Simulation summary

crystal; symmetry; case; theory; energy of substitution [eV]
Ge; P-3m1; Ta substituting for Ge, 1 in 36; PET-OMat-S (machine-learned potential); 2.92
Sc3Zr5N8; R-3m; substitutional carbon on the nitrogen site (C(N)) (next to 3 Sc and 3 Zr), on 1 of 16 sublattice sites; SevenNet-l3i5 (machine-learned potential); 1.83